Computed values

formula; symmetry; system; functional; remark; result
Bi; -; (0001) film, about 8 Å thick; DFT (r2SCAN); -; density of states within about 0.2 eV of the Fermi level 0.093 states/eV per atom
Ir2Cu; I4/mcm, No. 140; (101)-oriented surface, film 8.8 angstroms in thickness; RPBE; -; work function 4.88 eV
AgCrSe2; R3m; neutral Ag-on-Cr antisite, under +1% of biaxial strain in the (0001) plane, 28-atom cell; DFT-PBE; -; "net spin moment of the cell 16 μB; largest spin moment on one atom 2.770 μB"
InBi; P4/nmm, No. 129; -; DFT-PBEsol; doubtful; mean Fermi velocity 6.577 10⁵ m/s